Calculated properties

compound & system & method & remark & result \\
\hline
OH-terminated monoclinic HfO$_{2}$(-111) (2.3 terminal and 2.3 bridging OH nm⁻²) & reaction Ru(tmm)(CO)3 → RuC7H6O3* (in which the surface's O-H bond parts; Ru(tmm)(CO)3 = tricarbonyl(trimethylenemethane)ruthenium) at a full inhibitor layer of (dimethylamino)trimethylsilane (bound by SiMe3(NMe2) + H* → SiC3H9* + C2H7N; 3.1 per nm²), less one molecule per cell,, 1.31 nm² surface unit cell, gas-phase pressure of 10 Pa & transition-state theory on rev-vdW-DF2//r²SCAN+rVV10 & not checked against measurements; the reference layer relaxed to a lower form; with estimated vibrations & Arrhenius activation energy of the reaction from the adsorbed state (250 °C) 0.96 eV; log10 of the rate constant of the reaction from the adsorbed state in s⁻¹ (250 °C) 3.9; log10 of the reverse rate constant in s⁻¹ (250 °C) 6.3; log10 of the forward rate per site in s⁻¹, ignoring the reverse reaction (250 °C) -8.7 \\
bare TiN(100) & reaction [C2H5S]* + MoCl5 → Cl* + [C2H5S]MoCl4* at a full inhibitor layer of diethyl sulfide (bound by Et2S → C2H5S* + C2H5*; 2.2 per nm²), 1.78 nm² cell & r²SCAN+rVV10 & not checked against measurements; in the adsorbed product the ligand only bridges to the surface; other bonds change too & reaction energy (from the separated reactants to the adsorbed products) -3.45 eV \\
W (110), bare & reaction [C4H9S]* + Mo(NtBu)2(NMe2)2 → NMe2* + [C4H9S]Mo(NtBu)2(NMe2) (Mo(NtBu)2(NMe2)2 = bis(tert-butylimido)bis(dimethylamido)molybdenum) at a full inhibitor layer of butanethiol (bound by BuSH → C4H9S* + ½ H2; 6.1 per nm²), less one molecule per cell,, 1.48 nm² surface unit cell, gas-phase pressure of 10 Pa & transition-state theory on r²SCAN+rVV10 & not checked against measurements; from a constrained structure, not a true saddle; the final products' energy is unknown; the reference layer relaxed to a lower form; with estimated vibrations & log10 of the net rate per site in s⁻¹, ignoring competing reactions (150 °C) -88.6; log10 of the net rate per site in s⁻¹, ignoring competing reactions (250 °C) -72.9; log10 of the net rate per site in s⁻¹, ignoring competing reactions (350 °C) -62.3 \\